Simulation summary

[GFN1-xTB (tight binding)] MoSi₅C₆ (space group P3m1), V_{Si}× center (site 3 of 5), periodic cell with 48 atoms: density of states within about 0.4 eV of the Fermi level = 0.270 states/eV per atom
[r2SCAN+rVV10] MgTi₂Rh₃ (space group P4/mmm), V_{Rh}× center (next to 4 Mg, 6 Rh and 4 Ti), periodic cell with 24 atoms: density of states within about 0.4 eV of the Fermi level = 0.718 states/eV per atom
[HISS] HfNb₂VN₄ (space group P3m1): density of states within about 0.4 eV of the Fermi level = 0.216 states/eV per atom
[WC] Hf₆GeAs₂ (space group P31m), Oᵢ× center, periodic cell with 27 atoms: density of states within about 0.4 eV of the Fermi level = 0.458 states/eV per atom